Simulation summary

- Al2SSeTe (space group P1), P1 order with 62% unlike pairs: r²SCAN50 median of the energy distribution of optical transitions 8.865 eV
- cubic Pb2FeH6 (space group Fm-3m, no. 225): optPBE-vdW median of the energy distribution of optical transitions 4.564 eV
- triclinic Hg3GeO4 (space group P1, no. 1): DFT (r2SCAN) median of the energy distribution of optical transitions 5.568 eV
- tetragonal TiGeO4 (space group I-4, no. 82): DFT (PBEsol) (remark: doubtful: the pseudopotential, basis or grid may have caused an error) median of the energy distribution of optical transitions 7.563 eV
- orthorhombic Li2CdSiS2Se2 (space group Fmm2, no. 42): DD-RSH-CAM median of the energy distribution of optical transitions 7.996 eV
- orthorhombic YSc3BN5 (space group Imm2, no. 44): evGW0@PBEsol median of the energy distribution of optical transitions 4.114 eV
- hexagonal HgSnSeTe (space group P6_3mc, no. 186): LAK median of the energy distribution of optical transitions 3.304 eV
- CH6N3O4Re (space group P-1), at 4 GPa: rVV10 median of the energy distribution of optical transitions 7.167 eV
- YSeO3F (space group P-1): DFT (PBEsol) median of the energy distribution of optical transitions 9.204 eV
- Al4As3Sb (space group I-42m): DD-PBE0 median of the energy distribution of optical transitions 4.674 eV
- orthorhombic POCl3 (space group Pmn2_1, no. 31), under an applied pressure of 1.5 GPa: rev-vdW-DF2 median of the energy distribution of optical transitions 9.492 eV
- monoclinic AuBi2S3F (space group P2_1/m, no. 11): DFT (r2SCAN) median of the energy distribution of optical transitions 2.727 eV